* Pd₅Co [R32, #155]: PBEsol+SOC theoretical band-gap energy 0.00 eV
* Ga₄CuIr₃La₂ [P4̄m2, #115], (110) in-plane biaxial strain of -2%: HSEsol theoretical band-gap energy 0.00 eV